rhombohedral InAlBiScO6 in R3 by SevenNet-0 (machine-learned potential) → elastic constant C44 34.76 GPa, Poisson's ratio (Hill average) 0.308, longitudinal speed of sound in a polycrystal 5.601 km/s, transverse speed of sound in a polycrystal 2.951 km/s, elastic Debye temperature 411.1 K
Li4AgInGe2 in R-3m by PET-OMat-S (machine-learned potential) → volume 16.3 Å³/atom
orthorhombic Ni2CoFe in Pmmm, in the unit cell of FeCoPt2 by PBEsol → density of states within about 0.2 eV of the Fermi level 1.064 states/eV per atom, mean Fermi velocity 2.482 10⁵ m/s, spin polarisation near the Fermi level -67.81 %, largest spin moment on one atom 2.957 μB, Drude plasma energy (mean over directions) 5.731 eV, resistivity times mean free path, ρλ (mean over directions) 9.158 10⁻¹⁶ Ω m²
InLi3H8N4 in I-4 by PET-MAD-S 1.6 (machine-learned potential) → lowest optical phonon at the zone centre (negative if imaginary) -119.9 cm⁻¹
rock-salt indium monoselenide in Fm-3m by PBEsol → density of states within about 0.2 eV of the Fermi level 0.518 states/eV per atom, mean Fermi velocity 8.168 10⁵ m/s
rhombohedral ZnCd5S6 in R3, (0001) biaxial strain, ε_∥ = -3%, ε_⊥ = 0 by PBEsol → theoretical band gap 1.26 eV
rhombohedral HgCdSTe in R3m by PET-OMat-S (machine-learned potential) → energy of formation -0.28 eV/atom
wurtzite lithium chloride by PBE → energy relative to the rocksalt structure -24.30 meV/atom